Calculated properties

Q: What does MACE-MPA-0 (machine-learned potential) give for Ag2HgGeTe4 (space group I-4, No. 82) (+1.5% biaxial strain parallel to (001), zero out-of-plane strain)?
A: The strain-induced change in total energy is 3.328 meV per atom and the mean in-plane normal stress in the tension-positive convention is 1.024 GPa.

Task: estimate the PET-OMat-S (machine-learned potential) result for TiTa3Nb2C3 (space group P3m1).
Answer: cell volume per atom 13.9 Å³ per atom